CaZnSbH (P4/nmm) by r²SCAN+rVV10 -> modulus of elasticity in shear 22 GPa, E-modulus 58 GPa
NiFeS4 (P21/c) by r2SCAN -> modulus of elasticity in shear 101 GPa, E-modulus 235 GPa
NdMn7O12 (Im-3) by r2SCAN -> modulus of elasticity in shear 83 GPa, E-modulus 219 GPa
KSnSb (P63mc) by r²SCAN+rVV10 -> modulus of elasticity in shear 16 GPa, E-modulus 40 GPa
Na2AlBO4 (I-4) by r2SCAN -> modulus of elasticity in shear 61 GPa, E-modulus 154 GPa
SrCa(CO3)2 (Pmc21) by r²SCAN+rVV10 -> modulus of elasticity in shear 30 GPa, E-modulus 80 GPa
NaLi2Cu3As2 (R-3m) by r2SCAN -> modulus of elasticity in shear 27.9 GPa, E-modulus 69 GPa
6H-BaRuO3 (P63/mmc) by r2SCAN -> modulus of elasticity in shear 62 GPa, E-modulus 163 GPa